Task: estimate the r²SCAN+U result for a neutral O vacancy (V_O) in TiNb3O6 in R-3, no. 148.
Answer: M_tot(with vacancy) − M_tot(pristine) 0.00 μB

Task: estimate the r²SCAN+U result for ZnNiMnO4 in Imma, no. 74.
Answer: formation energy from the elements -1.7 eV/atom

Task: estimate the DFT (r2SCAN) result for bismuth titanate niobate in P21, no. 4.
Answer: formation energy from the elements -2.2 eV/atom

Q: What does DFT (r2SCAN) give for CeCuSb2 in P4/nmm, no. 129?
A: The formation energy from the elements is -0.8 eV/atom.

Task: estimate the DFT (r2SCAN) result for the α-trititanium pentaoxide (110) surface.
Answer: workfunction 3.4 eV

Task: estimate the DFT (r2SCAN) result for SrMgPt in Pnma, no. 62.
Answer: V/N 24 Å3/atom

Task: estimate the DFT (r2SCAN) result for rocksalt-derived Mg2NbN3 in C2/m, no. 12.
Answer: ρ 4.89 g/cm3, decomposition energy (negative if stable) 16 meV per atom and cohesive energy 5.26 eV/atom

Q: What does the study of doping limits (r²SCAN, against HSE06's band edges) give for NaGeTaO5 in C2/c, no. 15?
A: The E_C − E_F at the n-type doping limit is 0.88 eV.